At the LDA level, the monoclinic magnesium metasilicate(100) surface (C2/m, #12) (10.3 Å film) shows an EA of 3.73 eV.
According to HSE06@PBE, the (100) surface of CsNa2BO3 (Pmmn) (14.7 Å film) has an EA of 1.79 eV.
According to AM05, the trigonal SnGe<sub>2</sub>Se<sub>3</sub>(11-20) surface (P3m1, #156) (8.0 Å film) has an EA of 3.93 eV.
According to HSE06@PBE, a sheet of Si4H (with Cl for the outermost H) has an EA of 4.55 eV.
According to SCAN, a 2D form of FePTe<sub>3</sub> has an EA of 4.81 eV.
At the PBEsol level, the trigonal Sn<sub>2</sub>GeSeTe<sub>2</sub>(11-20) surface (P3m1, #156) (4.3 Å film) shows an EA of 3.81 eV.
At the HSE06@PBE level, the scheelite-type calcium selenate(001) surface (8.7 Å film) shows an EA of 3.40 eV.
According to HSE06@PBE, the monoclinic zinc tungstate(010) surface (11.4 Å film) has an EA of 3.57 eV.
At the LDA level, the chalcopyrite silver gallium telluride(110) surface (4.5 Å film) shows an EA of 4.02 eV.
Experimentally, AlN (wurtzite, P63mc) has an electron affinity of 1.9 eV (298 K). According to PBE, the layered hexagonal aluminum nitride(10-10) surface (14.3 Å film) has an EA of 2.85 eV.
According to HSE06, the monoclinic YCN(010) surface (C2/m, #12) (3.7 Å film) has an EA of 3.89 eV.
According to HSE06@PBE, the orthorhombic MgCd<sub>2</sub>S<sub>3</sub>(100) surface (Pmn2<sub>1</sub>, #31) (8.2 Å film) has an EA of 3.76 eV.
At the revPBE+D3(BJ) level, a 2D form of monoclinic ordered In<sub>0.75</sub>Ga<sub>0.25</sub>Se (Cm, #8) (1 layer) (remark: doubtful) shows an EA of 4.35 eV.
According to LDA, the trigonal ordered In<sub>0.5</sub>Ga<sub>0.5</sub>Sb<sub>0.5</sub>As<sub>0.5</sub>(11-20) surface (P3m1, #156) (8.6 Å film) has an EA of 4.03 eV.
According to LDA, the (11-20) surface of Al3As2Sb (P3m1) (8.3 Å film) has an EA of 4.23 eV.
Experiment gives CdSe (hexagonal, P63mc) an electron affinity of 4.95 eV. According to LDA, the zinc-blende cadmium selenide(110) surface (F-43m, #216) (8.7 Å film) has an EA of 4.40 eV.